First-principles data

We ran DFT (r2SCAN) on LiMnP (#129) and found that its volume is 16 Å^3/atom.
We ran r2SCAN+rVV10 on Pb3As2Te2S4 (#166) and found that its hole effective mass in the ab plane is 0.38 m₀ and its hole mass parallel to the c-axis is 0.29 m₀.
We ran hybrid DFT (HSE06) on Na3Ce2CdS6 (#12) and found that its calculated band gap Eg is 0.3 eV.
We ran DFT (r2SCAN) on SrY2F8 (P4/mmm) and found that its hole effective mass in the ab plane is 2.2 m₀ and its hole mass parallel to the c-axis is 37 m₀.
When Sc2WMn3 (#12) is calculated with DFT (r2SCAN), the modulus of the W atomic spin moment with SO coupling is 0.44 μ_B.
When Nb12InSn3 (Pmmm) is calculated with DFT (r2SCAN), the magnetization is 0.089 T and the spin polarisation P(EF) is -6 %.
When Rb2Pa2S5 (Cmce) is calculated with r2SCAN+rVV10, the electron DOS effective mass is 8.6 m₀, the CB effective density of states at room temperature is 6.3e+20 cm^-3, the spacing of the two lowest conduction bands in the spin channel of the CBM is 0.00 eV, the energy of the opposite-spin conduction band minimum above the CBM is 0.04 eV, the effective mass of holes is 4.5 m₀ and the hole DOS effective mass is 2.9 m₀.
When Na2Cd3Si3O10 (#15) is calculated with hybrid DFT (HSE06), the calculated lowest direct bandgap is 4.26 eV and the calculated band gap including spin-orbit coupling is 4.26 eV.
When C12H8N4S4Zn (#15) is calculated with hybrid DFT (HSE06), the calculated band gap Eg is 3.8 eV.
We ran DFT (r2SCAN) on Cu2SnGeAs4 (#82) and found that its nearest-neighbour bond length d(Cu–As) is 2.35 Å, its nearest-neighbour bond length d(Ge–As) is 2.45 Å and its nearest-neighbour bond length d(Sn–As) is 2.64 Å.
When NaSr3Cl7 (#63) is calculated with r2SCAN+rVV10 shifted to the HSE06 gap, the n (E ∥ a, λ = 589 nm) is 1.66, the n (E ∥ b, λ = 589 nm) is 1.67 and the refractive index n in the crystallographic c direction at λ = 589 nm is 1.67.
We ran r2SCAN+rVV10 on RbHgICl2 (#59) and found that its E_form is -1.3 eV/atom.
When ZrCoIrSn (#216) is calculated with DFT (r2SCAN), the net magnetic moment μ is 0.5 μB/atom.
We ran r2SCAN+rVV10 on C18H14O2S2 (#2) and found that its ΔE(VB1–VB2) is 0.95 eV.
We ran DFT (r2SCAN) on Ce3Ga4Cl (I4/mcm) and found that its unsigned quadrupole coupling constant (QCC) of Cl is 2.74 MHz and its highest Cl NQR frequency is 1.37 MHz.
When Gd2S3-type yttrium oxide is calculated with r2SCAN shifted to the HSE06 gap, the optical absorption edge at 1 μm⁻¹ (direct transitions only) is 4.98 eV, the calculated absorption threshold measured from the band-gap energy is 0.70 eV, the optical absorption edge at 10 μm⁻¹ (direct transitions only) is 5.73 eV, the direct absorption coefficient at 589 nm is 0.00 per μm and the ideal solar cell efficiency for a 0.5 μm thick absorber with direct absorption only is 0.0 %.
We ran DFT (r2SCAN) on TaVW14 (#65) and found that its electric field gradient Vzz at Ta is 1.36 ×10²¹ V/m², its Ta-site field-gradient asymmetry parameter is 0.29, its unsigned quadrupole coupling constant (QCC) of Ta is 104 MHz, its highest Ta NQR frequency is 22.2 MHz, its electric field gradient Vzz at V is -0.89 ×10²¹ V/m² and its V-site field-gradient asymmetry parameter is 0.62.
We ran DFT (r2SCAN) on MgAg7Al4 (#164) and found that its Ag 4d orbital occupancy per atom is 9.8, its centre of gravity of the occupied Ag 4d states with respect to the Fermi energy is -5.81 eV, its Al 3p orbital occupancy per atom is 2.7 and its centre of gravity of the occupied Al 3p states with respect to the Fermi energy is -3.76 eV.
When Sc(HCO2)3 (scandium formate) (#167) is calculated with r2SCAN+rVV10, the electron effective mass in the ab plane is 7.2 m₀ and the effective electron mass in the c direction is 0.64 m₀.
When C10H20MgO12 (#2) is calculated with r2SCAN+rVV10, the elastic stiffness C45 is -12.9 GPa, the elastic stiffness C46 is 7.1 GPa and the elastic stiffness C56 is -16.6 GPa.
When Na3AsOS3 (Cmc21) is calculated with DFT (r2SCAN), the effective mass of electrons is 0.56 m₀.
We ran DFT (r2SCAN) on KNd(SO4)2 (#14) and found that its electron DOS effective mass is 13 m₀, its CB effective density of states at room temperature is 1.1e+21 cm^-3, its energy separation to the next conduction band is 0.00 eV, its effective mass of holes is 16 m₀, its hole DOS effective mass is 11 m₀ and its effective density of states in the valence band at room temperature is 9.5e+20 cm^-3.
We ran r2SCAN+rVV10 on Ba3Cd2Sb4 (#12) and found that its real part of the dielectric function at 633 nm is 19 and its ε2 at 633 nm is 7.9.
We ran r2SCAN shifted to the HSE06 gap on AlMo4Se8 (F-43m) and found that its direct absorption coefficient at 589 nm is 2.5 per μm and its ideal solar cell efficiency for a 0.5 μm thick absorber with direct absorption only is 21.9 %.